Computed values

crystal, space group, functional, K_0 [GPa]
ZrV2H4, I41/a, PET-OMat-S (machine-learned potential), 162